First-principles data

Compound	Symmetry	Theory	Result
Na2SeS	P-6m2	r2SCAN	electron effective mass in the ab plane 0.62 m_0; electron effective mass along [001] 0.36 m_0
ZnIn2Te2S2	P1	r²SCAN+rVV10	conduction-band effective mass at 2° from [011] 0.14 m_0; electron effective mass at 14° from the a axis 0.18 m_0; conduction-band effective mass at 19° from [01−1] 0.23 m_0
Tb6NiBr10	P-1	r²SCAN+rVV10	m_e* at 18° from c 0.49 m_0; effective mass of conduction electrons along a direction inclined 21° to the reciprocal lattice vector a* 0.71 m_0; conduction-band effective mass 10° off the ac-plane normal 1.7 m_0
C8H11Cl2NPtSe	P-1	r²SCAN+rVV10	electron effective mass along [01−1] 1.6 m_0; electron effective mass along [011] 2.5 m_0
CrSn2F11	Iba2	r²SCAN+U	electron effective mass along b 2.2 m_0; electron effective mass along [001] 7.4 m_0; a-axis electron effective mass 7.6 m_0
NiGeIrO6	P-31c	r²SCAN+U	electron effective mass in the ab plane 1.3 m_0; electron effective mass along [001] 22 m_0
Cr2Te4O11	P21/c	r²SCAN+U	electron effective mass along b 4.3 m_0; conduction-band effective mass at 18° from [101] 9.2 m_0; electron effective mass along [10−1] 13 m_0
BaCuTiSe3	Cmcm	r2SCAN	electron effective mass along [001] 0.44 m_0; a-axis electron effective mass 1.4 m_0; electron effective mass along b 18 m_0